DFT results

Q: What does HSE06 give for LiLaAg2P2 [P-3m1]?
A: The calculated band gap is 0.41 eV.

Task: estimate the r2SCAN+D3(BJ) result for BiSbTe3 [Pmn21].
Answer: calculated band gap 0.68 eV

Task: estimate the DD-r2SCANH+SOC result for Hf$_{2}$FePdSb$_{2}$ [I-42d].
Answer: calculated band gap 1.18 eV

Q: What does LDA give for HfVCo2Si2 [Pmn21]?
A: The calculated band gap is 0.00 eV.

Q: What does r2SCAN give for PbGe3 [I-42d]?
A: The calculated band gap is 0.00 eV.

Task: estimate the HSE06 result for Pt$_{6}$Ga$_{8}$Si [R-3].
Answer: calculated band gap 0.00 eV

As measured, TiO2 (anatase, I41/amd) has a band gap of 3.23 eV.
Q: What does GW (G₀W₀@PBE) give for TiO$_{2}$ (titanium dioxide) [P6$_{2}$22]?
A: The calculated band gap is 5.64 eV.

Q: What does HSE06 give for a (110) slab of CdCN$_{2}$ (cadmium cyanamide) [I-42d] (3.4 Å thin film)?
A: The calculated band gap is 3.70 eV.